r²SCAN predicts that a single N-for-O substitution in an amorphous InGaZnO4 model obtained by cooling at 270 K ps⁻¹ (charge -1, as a nitride ion, with N bonded to Ga at 1.88 Å, Zn at 2.06 Å, In at 2.07 Å, In at 2.20 Å) (remark: a learned potential made the glass) has a highest harmonic frequency from a partial Hessian of the defect atoms only of 754 cm⁻¹ and a Bader charge q_Bader of that N of -1.54 e.